Task: estimate the PBE+D3(BJ) result for AgRbBr2 (space group P-3m1, No. 164).
Answer: mean electron effective mass 0.29 electron masses

Q: What does r²SCAN give for Hf3ZrO8 (space group P-42m) (-3% uniaxial strain along [001], other dimensions held)?
A: The mean electron effective mass is 0.86 electron masses.

Task: estimate the mBJ result for LiNbO2 (space group P63/mmc) (at 4.5 GPa).
Answer: mean electron effective mass 1.79 electron masses

Task: estimate the r2SCAN+rVV10 result for ScGe2SbTe5 (space group P3m1, No. 156).
Answer: mean electron effective mass 0.40 electron masses